1. Hg3Zn2Te5 (Imm2): HSE12 effective mass of electrons 0.06 m_0
2. Ag3Mn3VSe8 (R-3m), neutral vanadium self-interstitial, supercell size: 30 atoms: r²SCAN+rVV10 density of states N(E) averaged over approximately EF ± 0.4 eV 0.378 states/eV per atom, spin polarization P close to the Fermi level 96.72 %, total spin moment per cell 31 μ_B, highest spin magnetic moment among all atomic sites 4.095 μ_B
3. Mn2GeBr6 (C2/m): rMS-RPBEl (remark: doubtful: differences from other cells or methods may come from unequal k-meshes, smearings or other settings) harmonic average of the effective mass of holes over crystal directions 1.233 m_0
4. LaPd4Ge2 (P4_2/mnm), point defect Sn_Ge, substituted fraction x = 1/8: MS-B86bl (remark: doubtful: it includes the strain energy of another functional's geometry) energy of substitution 0.40 eV